Computed values

compound & space group & case & method & result \\
\hline
monoclinic B$_{11}$C$_{12}$N$_9$ & No. 6 & - & r2SCAN & D$_{calc}$ 2.16 g/cc; decomposition energy (negative if stable) 76 meV atom⁻¹; atomisation energy per atom 7.04 eV per atom; total DOS at the Fermi energy 0.06 per eV per atom \\
tetragonal MgFe$_2$Ir$_4$Al & No. 123 & - & r2SCAN & V/N 13.7 Å3/atom \\
orthorhombic Y$_2$ScSiC & No. 63 & He interstitial & r2SCAN & change in total magnetic moment of the cell on adding one He atom 0.68 μ_B \\
tetragonal Hf$_2$GeSiO$_8$ & No. 82 & Na interstitial & the study of a defect (r²SCAN, against HSE06's band edges) & E$_{form}$ (mid-gap Fermi level, growth conditions favoring the defect) 4.00 eV; mid-gap formation enthalpy ΔH$_f$ of the Na interstitial (Δμ_Na = 0 relative to the element) 2.22 eV \\
tetragonal Ba$_4$As$_2$Te & No. 122 & - & r²SCAN+rVV10 & formation energy per atom -1.61 eV per atom \\
monoclinic ordered In$_{0.5}$Al$_{0.5}$Se & No. 15 & carriers: holes & HSE06 with spin-orbit coupling where it matters, at 300 K & HSE06 density-of-states hole mass m$_{dh}$ 0.52 mₑ \\
hexagonal TiV$_2$ZnC$_2$ & No. 187 & - & r2SCAN & V/N 11.4 Å3/atom \\
LaO(NO3) & R32 & - & r2SCAN & V/N 12.9 Å3/atom \\
trigonal AlSi$_{12}$C$_{12}$NH & No. 164 & - & r2SCAN & V/N 10.4 Å3/atom \\
rhombohedral Zn$_{11}$Fe$_6$Ti$_6$O$_{32}$ & No. 146 & - & r²SCAN+U & net spin moment 0.00 Bohr magnetons per atom \\
Cu4Mg4NiO9 & C2/m & - & HSE06 & theoretical E$_g$^dir 3.26 eV; D$_{calc}$ 5.32 g/cc; decomposition energy (negative if stable) 44 meV atom⁻¹ \\
orthorhombic Na$_2$EuInSb$_2$ & No. 26 & - & r²SCAN+rVV10 & theoretical band gap 0.00 eV \\